{"formula": "amorphous InGaZnO_x (In/Ga/Zn molar ratio 2/1/1)", "case": "Ga atom (bonded to 4 O at 1.83 to 1.89 Å) (the 3rd highest in coupling of 3 such), melt-quench model no. 6, without defects", "xc": "HSE06 on r2SCAN geometries", "remark": "such values missed their lab check; a learned potential made the glass", "quadrupole coupling C_Q of ⁷¹Ga [MHz]": 10.1}
{"formula": "MoO2Br2(ads) on H-precovered Mo(321) with an H areal density of 10.8 × 10^14 cm⁻²", "case": "lateral cell area: 1.11 nm²", "xc": "rev-vdW-DF2", "remark": "it may split as it lands; a ligand has nearly left the adsorbed molecule", "shortest bond from adsorbate Mo to surface Mo [Å]": 2.48, "shortest bond from adsorbate Br to surface Mo [Å]": 2.59, "shortest bond from adsorbate O to surface Mo [Å]": 1.97, "longest Mo-Br bond length within the adsorbate [Å]": 3.13, "longest Mo-O bond length within the adsorbate [Å]": 2.04}
{"formula": "gaseous Si(OH)3(OMe)", "case": "name: trihydroxy(methoxy)silane", "xc": "ωB97M-V without VV10//ωB97X-D3(BJ)", "dipole moment [D]": 0.36}
{"formula": "the gas-phase dissociation SiMe2(iBu) → SiMe(iBu) + CH3", "xc": "r2SCAN-D4//ωB97X-D3(BJ)", "remark": "not checked against measurements", "bond dissociation energy at 0 K [eV]": 2.78}
{"formula": "rutile germania", "sg": "P42/mnm", "case": "nickel atom occupying a germanium lattice site (Ni_Ge), ground-state structure at each charge state q", "xc": "HSE", "remark": "not checked against measurements", "change in formation energy at a hydrostatic volume change of -1.5% (charge 0) [meV]": -51, "change in formation energy at a hydrostatic volume change of +1.5% (charge 0) [meV]": 48, "change in formation energy at -2% biaxial strain in the (001) plane (charge 0) [meV]": -102, "change in formation energy at +2% biaxial strain in the (001) plane (charge 0) [meV]": 96, "change in formation energy at -1% strain under uniaxial stress along [100] (charge 0) [meV]": -14, "change in formation energy at +1% strain under uniaxial stress along [100] (charge 0) [meV]": 13}
{"formula": "amorphous InGaZnO_x (In/Ga/Zn molar ratio 1/3/6)", "case": "O atom (bonded to 1 In, 1 Ga and 1 Zn; 2.72 Å from the defect) at an O vacancy holding two H (charge 0; as two H on metals; the missing O was bonded to 1 In, 1 Ga and 1 Zn; nearest metals Ga at 2.2 Å, Zn at 2.2 Å, In at 2.3 Å, Zn at 3.3 Å and Zn at 3.5 Å)", "xc": "r²SCAN", "remark": "not checked against measurements; a learned potential made the glass; with the core hole its sign may differ", "initial-state O 1s binding-energy shift (relative to its element's mean in the defect-free film) [eV]": -0.69, "initial-state O 1s binding-energy shift (relative to the same atom without the defect) [eV]": -0.02}
{"formula": "bare rutile TiO2(110)", "case": "ordered monolayer of the thiol C4H10S (R-SH → RS* + H*, R = butyl, H* on a surface anion), molecular coverage 3.49 nm⁻², 2 per periodic cell", "xc": "optB88-vdW on rev-vdW-DF2 geometries", "remark": "not checked against measurements; sensitive to the slab's thickness; protons moved, so the layer isn't quite the equation's product", "reaction energy per molecule (from the uncoated surface and the gas, negative if favourable) [eV]": -1.36}
{"formula": "gaseous As(NH2)2", "case": "name: diamidoarsenic", "xc": "PBE0-D3(BJ)//ωB97X-D3(BJ)", "remark": "not checked against measurements", "vertical ionization energy [eV]": 7.03, "adiabatic ionization energy [eV]": 6.39, "adiabatic electron affinity [eV]": 0.52, "anion vertical detachment energy [eV]": 0.85}
{"formula": "dimerized Si(100) (2×1) with a monolayer of H, one on each dimer atom", "case": "C atom (in C6H10; bonded to 2 C, and to Si of the surface; one of 2 alike) of reacted 3-hexyne (inserted into a surface Si-Si bond), coverage = 0.85/nm2", "xc": "r2SCAN+rVV10", "remark": "other products may be lower", "shortest bond length C-C [Å]": 1.35, "longest bond length C-C [Å]": 1.52, "bond length C-Si (to the surface) [Å]": 1.89, "height above the adsorbate-free surface's top heavy atom [Å]": 1.6}
{"formula": "unimolecular decomposition of GaCl(PH3)(g) to Ga(PH3)(g) and Cl(g)", "xc": "r2SCAN-D4//ωB97X-D3(BJ)", "remark": "not checked against measurements", "bond dissociation energy at 0 K [eV]": 4.58}
{"formula": "beta-silicon nitride", "sg": "P63/m", "case": "silicon antisite on the nitrogen site (Si_N), ground-state structure at each charge state q", "xc": "HSE", "remark": "not checked against measurements", "transition level above valence band (+2/+1) [eV]": 0.22, "pressure coefficient of the transition level's height above the valence band (+2/+1) [meV/GPa]": 4, "pressure coefficient of the transition level's depth below the conduction band (+2/+1) [meV/GPa]": 9}
{"formula": "fcc iridium", "sg": "Fm-3m", "case": "carbon hopping between interstitial positions, path: the lowest for long-range travel", "xc": "RPBE", "remark": "the same calculation in PBEsol missed its lab check", "lowest principal value of the saddle's elastic dipole less the ground state's orientation average (positive if it expands the crystal) [eV]": -6.4, "middle principal value of the saddle's elastic dipole less the ground state's orientation average (positive if it expands the crystal) [eV]": 12.2, "highest principal value of the saddle's elastic dipole less the ground state's orientation average (positive if it expands the crystal) [eV]": 12.2}
{"formula": "gas-phase dissociative ionization e⁻ + Y(OMe)3 → Y(OMe)2⁺ + OCH3 + 2 e⁻", "xc": "PBE0-D3(BJ)//ωB97X-D3(BJ)", "remark": "not checked against measurements", "thermochemical threshold energy at 0 K [eV]": 9.95}
{"formula": "H-covered Si(001)-2×1, with its top two layers of Ge", "case": "reaction H* + H* → H2(g) (recombinative desorption) with one atom from each of two neighbouring top atoms that aren't dimerised (GeH-H and GeH-H), lateral cell area of 2.36 nm²", "xc": "transition-state theory on HSE06-D3(BJ)//r2SCAN+rVV10", "remark": "r2SCAN+rVV10 missed its lab check on barriers; a lower path may exist", "log10 of the rate constant of crossing the barrier in s⁻¹ (400 °C)": -1.5, "log10 of the rate constant of crossing the barrier in s⁻¹ (600 °C)": 2.2, "log10 of the rate constant of crossing the barrier in s⁻¹ (800 °C)": 4.5, "log10 of the rate constant of crossing the barrier in s⁻¹ (1000 °C)": 6.1}
{"formula": "Lu2Ni12P7", "sg": "P-6", "case": "r2SCAN structure", "xc": "HSE", "ballistic conductance per area (across the (0001) plane) [×10¹⁵ S/m²]": 0.450, "ballistic conductance per area (across the (10-10) plane) [×10¹⁵ S/m²]": 0.177, "ballistic conductance per area (across the (11-20) plane) [×10¹⁵ S/m²]": 0.179, "ballistic conductance per area (across the (10-11) plane) [×10¹⁵ S/m²]": 0.419}
{"formula": "amorphous InGaZnO_x (In/Ga/Zn molar ratio 5/1/6)", "case": "Zn atom (bonded to 4 O; 2.96 Å from the defect) at an O vacancy (charge +2; the missing O was bonded to 1 In, 1 Ga and 2 Zn; nearest metals Zn at 2.0 Å, Ga at 2.1 Å, In at 2.3 Å, Zn at 2.8 Å and Zn at 3.0 Å)", "xc": "HSE06 on r2SCAN geometries", "remark": "such values missed their lab check; a learned potential made the glass", "quadrupole coupling C_Q of ⁶⁷Zn [MHz]": 21.2}